First-principles data

[SOGGA] Sr3MgIn2, (110)-oriented slab, approx. thickness 9 Å, Sn instead of the outermost In: computed energy gap = 0.00 eV
[DFT (PBEsol)] MnCoFe6Pd2Ni2 in Pm (remark: doubtful): computed energy gap = 0.00 eV
[DFT (LDA)] HfRe2 in P63/mmc: DOS within ~0.4 eV of E_F = 0.882 states/eV per atom
[DFT (PBEsol)] Ti3Ga2O in P4132, Al_Ga, site fraction 1/8: DOS within ~0.4 eV of E_F = 0.485 states/eV per atom